DFT results

Calculations on the (101) surface of CoNiSi4 (P4/mmm) (6.2 Å film) with PBEsol yield a surface energy σ of 1.49 J/m2.

Calculations on the (010) face of titanium niobium oxide (TiNbO4) (Pnc2) (4.7 Å film) with r2SCAN (remark: doubtful: it includes the strain energy of another functional's geometry) yield a surface energy σ of 1.54 J/m2.

Calculations on the (110) face of intermetallic RhNiAl2 (P4/mmm) (4.1 Å film) with r2SCAN yield a surface energy σ of 1.92 J/m2.

Calculations on the (010) face of BiCdS2Br (C2/m) (4.0 Å film) with PET-MAD-S 1.6 (machine-learned potential) yield a surface energy σ of 0.24 J/m2.

Calculations on the (110) surface of SrH2 (Fm-3m) (10.4 Å film) with PBE+D4 yield a surface energy σ of 0.63 J/m2.

With LDA, we obtain for the (10-11) face of C4Si (R-3m) (9.5 Å film) (remark: doubtful: it includes the strain energy of another functional's geometry) a surface energy σ of 2.90 J/m2.

With r2SCAN, we obtain for the (11-20) surface of KSrCO3F (P-6m2) (13.1 Å film) a surface energy σ of 0.51 J/m2.

With vdW-DF-C09, we obtain for the (100) face of tantalum tungsten silicide (TaWSi4) (Cmmm) (4.6 Å film) (remark: doubtful: it includes the strain energy of another functional's geometry) a surface energy σ of 2.62 J/m2.

With PBEsol, we obtain for the (100) face of Ti4CN (I-4m2) (6.2 Å film) a surface energy σ of 2.06 J/m2.

With r2SCAN, we obtain for the (110) face of stannous tungstate (SnWO4) (I41md) (9.5 Å film) (remark: doubtful) a surface energy σ of -0.38 J/m2.

Calculations on the (110) face of dinickel silicide (Ni2Si) (Fm-3m) (5.6 Å film) with PBE yield a surface energy σ of 1.53 J/m2.

With MEAM (force field), we obtain for the (010) face of intermetallic FeCoNi (Imm2) (3.5 Å film) a surface energy σ of 2.14 J/m2.

With PBEsol, we obtain for the (010) face of indium gallium aluminum arsenide (In2GaAlAs4) (Cm) (8.3 Å film) a surface energy σ of 0.61 J/m2.

Calculations on the (010) surface of Na2AgIn3S6 (C2/m) (17.0 Å film) with PBEsol yield a surface energy σ of 0.52 J/m2.

With LDA, we obtain for the (11-20) face of Al2PAs (R3m) (5.9 Å film) (remark: doubtful: it includes the strain energy of another functional's geometry) a surface energy σ of 1.07 J/m2.

With PBEsol, we obtain for the (001) face of intermetallic CuAuSn (I4/mmm) (13.0 Å film) a surface energy σ of 0.94 J/m2.